Simulation summary

r²SCAN gives YTi2O5 (0 2 1) (Pmmn) (outermost layer O (out of TiO), subsurface O, Ti (out of TiO) and O) a tensile surface stress averaged over directions of 0.3 N/m.

r²SCAN gives Heusler ScPd2In (1 1 1) (Fm-3m) (outermost layer half a layer of In, subsurface Pd) a tensile surface stress averaged over directions of 1.0 N/m.

r²SCAN gives BaIrIn2 (0 1 0) (Cmcm) (outermost layer Ba, subsurface 2 In) a tensile surface stress averaged over directions of 0.7 N/m.

r²SCAN+rVV10 predicts that a (2 0 1) slab of Tl2CO3 (thallous carbonate) (C2/m) (outermost layer Tl, subsurface O) has a tensile surface stress averaged over directions of 0.1 N/m.